DFT results

perovskite-phase SrHfO3 with Mg occupying 1 of the Sr sites in 8 formula units (stress-free, space group Pm, pseudocubic axes a ≤ b ≤ c) was studied in PBEsol (remark: not checked against measurements; includes local shifts around the defects), where its mean polar displacement of Hf along a equals 0.026 Å, its mean polar displacement of Hf along b equals 0.000 Å, its mean polar displacement of Hf along c equals 0.052 Å and its ionic polarization from formal charges equals 13.9 μC/cm².